PBEsol on HSE06 geometries gives Ge-site Os in rutile GeO2 (charge 0, spin 1, about D2h symmetry, nucleus: Ge with 6 O at 1.86 to 1.93 Å, 2.93 Å from the atom with the most spin, mean of 2 alike) a germanium-73 quadrupole coupling constant (QCC) of -22.2 MHz and a net unpaired spin inside the atomic Voronoi polyhedron of -0.002 electrons.